First-principles data

B3LYP-D4/C-PCM gives the third transition state in the aqueous cleavage of the Ga-O bond of [Ga(OH)3-OSi(OH)3]⁻ (a cluster model of a silicate of Ga) by HF (3 further explicit waters, etchant at 1 mol/L, a path on which the metal first binds the new group; at this point: Ga-O breaks) a Ga–O(leaving group) distance of 2.688 angstrom and an imag. freq. (abs. value) of 43 cm^-1. optB88-vdW//r²SCAN+rVV10 gives the reaction RuO4 → RuO3* + O* at a full inhibitor layer of benzenethiol (bound by PhSH → C6H5S* + ½ H2; 2.8 per nm²), less one molecule per cell, on clean TiN(100) surface (1.78 nm² cell) (remark: not checked against measurements; other bonds change too; the inhibitors move aside, over an unknown barrier) a ΔE_r for forming the adsorbed products from the non-interacting reactants of -7.00 eV.